First-principles data

In2GaSb3 (indium gallium antimonide) (Imm2) by GGA-PBEsol => elastic Debye temperature θ_D 210.4 K
Rh2PtCuAl4 intermetallic (C222) by GGA-PBEsol => elastic Debye temperature θ_D 441.4 K
In2Al3P5 (I-4m2) by PBE0 => elastic Debye temperature θ_D 420.2 K
As4O7 (P-1) by GGA-PBEsol => elastic Debye temperature θ_D 370.5 K
SnGe5C2 (Cmm2) by PET-OMAD-S (machine-learned potential) => elastic Debye temperature θ_D 355.4 K
Al5PSb4 (Imm2) by PET-MAD-S 1.6 (machine-learned potential) => elastic Debye temperature θ_D 306.9 K
Pb5S2Te3 (C2/m) by DFT-LDA => elastic Debye temperature θ_D 210.4 K
Ba5SeS3Te (Cm) by GGA-PBEsol => elastic Debye temperature θ_D 223.5 K
CaSb2SnO6 (R3) by r²SCAN (remark: doubtful) => elastic Debye temperature θ_D 309.1 K
VNiSi (vanadium nickel silicide) (Imma) by HSE => elastic Debye temperature θ_D 677.1 K
BaSrCa2O4 (barium strontium calcium oxide) (P4/mmm) by rigid-ion Morse (force field) => elastic Debye temperature θ_D 398.3 K
SnB2ZrS3O3 (P1) by PBE0-1/3 => elastic Debye temperature θ_D 301.9 K
Lu2Co2Al intermetallic (Immm) by GGA-PBEsol => elastic Debye temperature θ_D 273.9 K
TiZn2Si (titanium zinc silicide) (P4/mmm) by HSE => elastic Debye temperature θ_D 497.9 K
TlGa4AlP6 (thallium gallium aluminum phosphide) (P3m1) by HSE => elastic Debye temperature θ_D 396.1 K
SrCuBi intermetallic (P-6m2) by GGA-PBEsol => elastic Debye temperature θ_D 210.7 K